First-principles data

Crystal, Case, Theory, Remark, Result
amorphous In-Ga-Zn oxide (In:Ga:Zn = 2:1:2), "O atom (bonded to 4 In; to 3 In without the defect; 2.79 Å from the defect) at an O vacancy (charge 0; the missing O was bonded to 3 In and 1 Ga; nearest metals Ga at 1.8 Å, In at 2.0 Å, In at 2.4 Å, In at 2.5 Å and Ga at 3.5 Å)", DFT (r2SCAN), such values missed their lab check; a learned potential made the glass, oxygen-17 quadrupolar coupling C_Q -3.39 MHz; electric field gradient asymmetry parameter 0.53
a-Ga-Zn-O (cation ratio Ga:Zn = 1:5), "O atom (bonded to 2 Ga and 2 Zn; 3.12 Å from the defect) at an O vacancy (charge 0; the missing O was bonded to 4 Zn; nearest metals Zn at 1.6 Å, Zn at 1.7 Å, Zn at 1.7 Å, Zn at 1.9 Å and Zn at 3.7 Å)", DFT (r2SCAN), such values missed their lab check; a learned potential made the glass, oxygen-17 quadrupolar coupling C_Q 2.32 MHz; electric field gradient asymmetry parameter 0.62
non-crystalline In–Ga–Zn oxide with [In]:[Ga]:[Zn] = 2:1:1, "O atom (bonded to 1 In, 1 Ga and 1 Zn at 1.81 to 2.06 Å), defect-free, melt-quenched sample 2", DFT (r2SCAN), such values missed their lab check; a learned potential made the glass, oxygen-17 quadrupolar coupling C_Q 4.06 MHz; electric field gradient asymmetry parameter 0.54
amorphous In-Ga-Zn oxide (In:Ga:Zn = 4:2:3), "O atom (bonded to 1 Ga and 2 Zn; 3.79 Å from the defect) at interstitial H (charge -1; as a hydroxyl; nearest metals In at 2.3 Å, In at 2.5 Å, Zn at 2.5 Å, In at 2.6 Å and In at 2.8 Å)", HSE06 on r2SCAN geometries, "such values missed their lab check; a learned potential made the glass; metals trap two of the electrons, and in HSE06 such forms are almost never as stable as charge +1", oxygen-17 quadrupolar coupling C_Q 5.35 MHz